Simulation summary

We ran EAM (force field) on a (11-20)-oriented PtAu2 surface in P-3m1 (t_film = 4.3 Å) and found that its surface energy σ is 0.76 J/m2. We ran r2SCAN+SOC on a (100)-oriented Pd3InSn2 surface in Cmcm (t_film = 12.2 Å) and found that its density of states N(E) averaged over approximately E_F ± 0.2 eV is 0.454 states/eV per atom. When a neutral O interstitial in CsRbK2OI2 in I4mm (35-atom cell, from the pure elements) is calculated with r2SCAN+D3(BJ), the formation energy E_f is -1.03 eV. When a neutral aluminum vacancy (V_Al) in LaCuAlSi2 in I-4m2 (25-atom supercell, referenced to the pure elements) is calculated with HSE06 (remark: doubtful: it includes the strain energy of another functional's geometry), the formation energy E_f is 0.76 eV. When selenium substituting for bismuth (Se_Bi) in IrAgBi2O8 in P2/m (substitution level 1/4) is calculated with r2SCAN, the substitution energy is 2.20 eV. When lithium substituting for magnesium (Li_Mg) (site 1 of 2) in Mg2Cd3ZnTe6 in Cm (25% Li substitution) is calculated with HSE06 (remark: doubtful: the k-mesh, or the interpolation on it, may be too coarse), the calculated largest gap near E_F is 2.026 eV. When MgTi5Ni6 in Immm is calculated with MACE-MPA-0 (machine-learned potential), the Voigt–Reuss–Hill shear modulus is 32.70 GPa, the Young's modulus (Voigt–Reuss–Hill average) is 90.47 GPa, the Poisson's ratio (Voigt–Reuss–Hill average) is 0.383, the longitudinal wave velocity of the polycrystalline aggregate is 5.302 km/s, the transverse acoustic velocity v_T in polycrystalline form is 2.306 km/s and the Θ_D (elastic) is 322.8 K. We ran PET-OMAD-S (machine-learned potential) on CuSnBiTe3 in P2_1/m and found that its min. optical phonon freq. at Γ (imag. as negative) is 25.47 cm-1. When rock-salt MnN in Fm-3m is calculated with HSEsol (remark: not the ground state), the density of states N(E) averaged over approximately E_F ± 0.4 eV is 0.257 states/eV per atom, the spin polarisation near the Fermi level is 71.78 % and the largest local spin magnetic moment μ_spin is 3.753 Bohr magnetons. Measurements on MnN (θ, tetragonally distorted rocksalt, I4/mmm) find an ordered moment of 3.3 μB (for Mn, 298 K, neutron powder diffraction). We ran LDA on monoclinic AlNbO4 (remark: doubtful: it includes the strain energy of another functional's geometry) and found that its enthalpy of formation is -3.25 eV atom⁻¹. When nickel substituting for germanium (Ni_Ge) in β-MoGe2 (substitution level 1/18) is calculated with PBEsol, the substitution energy is 1.19 eV. We ran r2SCAN on iron substituting for rhenium (Fe_Re) in ReAgF6 in R-3 (substitution level 1/4) and found that its substitution energy is 0.58 eV. We ran r2SCAN+SOC on the (010) surface of Ti5WGe2Si2 in Cmmm (4.4 Å film) (remark: doubtful: it includes the strain energy of another functional's geometry) and found that its surface energy σ is 1.26 J/m2. When Al3InGa6P10 in P1 is calculated with optB88-vdW (remark: doubtful: it includes the strain energy of another functional's geometry), the mixing energy relative to In2Ga3P5 and Al2Ga3P5 in the Imm2 structure is 1.096 meV per atom. When a neutral Ta-on-Ni antisite in Ta3Ni2 in I4/mmm (25-atom cell) is calculated with r2SCAN, the average outward relaxation of the first-neighbor shell around the defect is 0.105 Å and the largest displacement of a host atom is 0.190 Å. When a neutral Te-on-Sn antisite (site 2 of 2) in SnPtS3Te in Cm (24-atom cell) is calculated with HSE06+D3(BJ), the density of states N(E) averaged over approximately E_F ± 0.4 eV is 0.075 states/eV per atom. We ran EV93 on Na3AgAl2B2S8 in C2 and found that its optical absorption threshold at 10 per micron is 4.104 eV, its 589 nm reflectivity is 16.51 %, its RI at 589 nm is 2.369, its imaginary refractive index (589 nm) is 0.000, its RI at 193 nm is 2.422 and its imaginary refractive index (193 nm) is 1.664. When thallium substituting for tin (Tl_Sn) (3-fold site) in Sn3O4 in P2_1/c (substitution level 1/12) is calculated with rVV10, the substitution energy is 2.09 eV. When a neutral tungsten vacancy (V_W) (site 3 of 4) in Ti2W4CN5 in P3m1 (48-atom supercell, referenced to the pure elements) is calculated with PBEsol, the formation energy E_f is 0.27 eV. When Sn4Cd2Te5S in Cmmm is calculated with r2SCAN, the calculated energy gap is 0.00 eV. We ran PBEsol on a (11-20)-oriented CrN2 surface in P-6m2 (t_film = 6.7 Å) and found that its net magnetization is 0.26 μB/atom. We ran optPBE-vdW on mercury substituting for zinc (Hg_Zn) in Sr5Mg4Zn in P4/mmm (substitution level 1/4) and found that its density of states N(E) averaged over approximately E_F ± 0.4 eV is 0.862 states/eV per atom. We ran PBEsol+SOC on the (001) surface of CeGaO3 in Pnma (5.4 Å film) and found that its net magnetization is 0.16 μB/atom. When Zn2SiGeP3Sb in P1 is calculated with PBEsol (remark: doubtful), the static dielectric constant is 15.4. When pyrite-type SiN2 is calculated with TASK, the calculated energy gap is 6.43 eV. We ran HSE06 on bromine substituting for selenium (Br_Se) (site 5 of 5) in ZrPt3Se5Te3 in P3m1 (substitution level 1/15) and found that its density of states N(E) averaged over approximately E_F ± 0.4 eV is 0.286 states/eV per atom. When Ti2Rh2ZnCu in C2/m is calculated with PBEsol (remark: doubtful: the cell and its end members may not have kept one structure), the mixing energy relative to TiRhZn and TiRhCu in the Cmcm structure is -6.262 meV per atom. We ran v2-sregTM on selenium substituting for carbon (Se_C) (site 1 of 7) in 21R-SiC (14.3% Se substitution) (remark: doubtful) and found that its total spin moment m_s of the cell is 0.159 Bohr magnetons and its largest local spin magnetic moment μ_spin is 0.121 Bohr magnetons. We ran mBJ on a neutral K interstitial in CsKSeF6 in P312 (27-atom cell) and found that its total spin moment m_s of the cell is 1 Bohr magnetons and its largest local spin magnetic moment μ_spin is 0.242 Bohr magnetons. We ran PBEsol on W substituting for In in In2Si2O7 in C2/m (1 in 6) (remark: doubtful: two programs disagree under PBEsol) and found that its largest local spin magnetic moment μ_spin is 1.434 Bohr magnetons. We ran LDA on the neutral carbon self-interstitial (C_i) in Ti6Ga2C in P4/mmm (simulation box of 36 atoms) and found that its density of states N(E) averaged over approximately E_F ± 0.4 eV is 0.909 states/eV per atom. We ran vdW-DF-C09 on HfTi4MoSi4 in P4/m (remark: doubtful: it includes the strain energy of another functional's geometry) and found that its enthalpy of formation is -0.78 eV atom⁻¹.